DFT results

With MACE-MPA-0 (machine-learned potential), we obtain for Au2InSi3 (P-4m2) (remark: without LO-TO splitting) a highest zone-center phonon of 212 cm⁻¹. Calculations on ordered Mg0.5Cd0.5ZnZr (Imma) with r2SCAN+SOC yield a theoretical band gap of 0.00 eV. With DFT (r2SCAN), we obtain for AgGeTaO5 (C2/c) (remark: without LO-TO splitting) a highest zone-center phonon of 942 cm⁻¹. Calculations on Cs2AgBiCl6 double perovskite ((001)-plane biaxial strain: -2.4%) with DFT (r2SCAN) yield a static dielectric constant of 11.1.